DFT results

We ran HSE06 on BaCo2F6 (#162) (ε_[11-20] = +2.4%, uniaxial) and found that its largest local spin magnetic moment μ_spin is 2.742 μB, its strain energy per atom is 1.475 meV/atom and its axial stress under uniaxial loading (tensile positive) is 1.284 GPa.

When SrCu2O2 (#141) (ε_[001] = +1%, uniaxial) is calculated with r2SCAN, the strain energy per atom is 0.632 meV/atom and the axial stress under uniaxial loading (tensile positive) is 1.363 GPa.